Within r2SCAN+rVV10, SrBi2Te2S2 (R-3m, no. 166) is found to have a formation enthalpy of -0.94 eV atom⁻¹.

Within r2SCAN, Li3Mn4Ni5Ge4 (P-43m, no. 215) is found to have a formation enthalpy of -0.32 eV atom⁻¹.